Simulation summary

Q: What does DFT-PBEsol give for TlSbTeO6 (P312) (+1% biaxial strain in the (0001) plane)?
A: The calculated smallest direct gap is 1.652 eV.

Task: estimate the DFT-HSE06 result for Ba2AuSb (Fm-3m) (+3% biaxial strain in the (001) plane).
Answer: calculated smallest direct gap 1.340 eV

Task: estimate the DFT-HSE06 result for PbGeO4 (No. 30).
Answer: calculated smallest direct gap 1.648 eV

Q: What does WC give for NaLaIn2I6 (No. 146)?
A: The calculated smallest direct gap is 2.483 eV.

Q: What does DFT-PBEsol give for Bi2VSbO8 (No. 82) (under 10 GPa)?
A: The calculated smallest direct gap is 2.122 eV.

Q: What does GW (G0W0@r²SCAN) give for Ag2Na3H5 (No. 12) (at the lattice parameters of K2Na3H5)?
A: The calculated smallest direct gap is 2.785 eV.

Task: estimate the DFT-HSE06 result for CsK2ScP2O8 (No. 164).
Answer: calculated smallest direct gap 6.308 eV

Q: What does rVV10 give for Al7As2Sb5 (R3m) (+2% uniaxial strain along [11-20], other dimensions held)?
A: The calculated smallest direct gap is 0.177 eV.